Simulation summary

| crystal | space group | system | functional | isotropic ¹³C hyperfine coupling a [MHz] | axial ¹³C hyperfine coupling b (A∥ = a + 2b) [MHz] | net spin on the atom (in its Voronoi cell) [electrons] | net s spin on the atom (in its PAW sphere) [electrons] | net p spin on the atom (in its PAW sphere) [electrons] |
|---|---|---|---|---|---|---|---|---|
| 4H-SiC | P63mc | vacancy of C next to a vacancy of C, 4H polytype, charge -1, spin 1/2, on the quasi-cubic site of C and the quasi-cubic site of C, about C1 symmetry, nucleus: C with 4 Si at 1.88 Å, 1.88 Å from the atom with the most spin | HSE06 hybrid DFT | 18.9 | 3.06 | 0.033 | 0.003 | 0.013 |